Th2N2Te (I4/mmm), (001) slab
functional: r2SCAN
surface energy γ: 0.71 J m⁻²

spinel V2AlO4 (Fd-3m), (211) slab
functional: r2SCAN
surface energy γ: 1.93 J m⁻²

perovskite YLaO3, (100) slab
functional: r2SCAN
surface energy γ: 1.11 J m⁻²

Ca5Sb3O (I4/mcm), (101) slab
functional: r2SCAN
surface energy γ: 0.68 J m⁻²

CF4 (C2/c), (10-1) slab
functional: r2SCAN+rVV10
surface energy γ: 0.09 J m⁻²

Al11O15N (P1), (1-10) slab
functional: r2SCAN
remark: may be polar
surface energy γ: 1.72 J m⁻²

BiSr2 (I4/mmm), (100) slab
functional: r2SCAN+rVV10
surface energy γ: 0.61 J m⁻²

TlLiCs2F6 (Fm-3m), (111) slab
functional: r2SCAN
remark: perhaps lowered by a distortion
surface energy γ: 0.56 J m⁻²

Al3FeSc4 (P4/mmm), (001) slab
functional: r2SCAN
surface energy γ: 1.45 J m⁻²

Ga2SiSe (I-42d), (100) slab
functional: r2SCAN
surface energy γ: 0.78 J m⁻²

Zn3MgS4 (P-43m), (110) slab
functional: r2SCAN+rVV10
surface energy γ: 0.70 J m⁻²

Ta3TiC4 (Pm-3m), (100) slab
functional: r2SCAN
surface energy γ: 1.69 J m⁻²

SnTi5Sb2 (I4/mcm), (001) slab
functional: r2SCAN
surface energy γ: 1.25 J m⁻²

Ta5Ba2O9 (P4/mmm), (100) slab
functional: r2SCAN
surface energy γ: 1.43 J m⁻²

ZrRhSb (F-43m), (210) surface
functional: r2SCAN
remark: may be polar
surface energy γ: 1.87 J m⁻²

MnNi2 (Cmmm), (100) surface
functional: r2SCAN
surface energy γ: 2.11 J m⁻²

ScPb2SbO6 (Imm2), (010) slab
functional: r2SCAN
surface energy γ: 0.96 J m⁻²

olivine NiLiPO4, (101) slab
functional: r2SCAN+U
surface energy γ: 0.88 J m⁻²

Th3CaN4 (Pm-3m), (110) slab
functional: r2SCAN
surface energy γ: 1.43 J m⁻²

V2Li3Sb4 (P6_3/mmc), (21-30) slab
functional: PBEsol
surface energy γ: 0.93 J m⁻²

Ru5MnTi6 (Immm), (001) slab, no spin
functional: r2SCAN
surface energy γ: 2.80 J m⁻²

ZnNi2Si2 (P-3m1), (11-20) slab, no spin
functional: r2SCAN
surface energy γ: 1.32 J m⁻²

Hf2Pt3Cu (P4mm), (110) surface
functional: r2SCAN
surface energy γ: 1.64 J m⁻²

Sc2MgS4 thiospinel, (100) slab
functional: r2SCAN
remark: may be polar
surface energy γ: 0.89 J m⁻²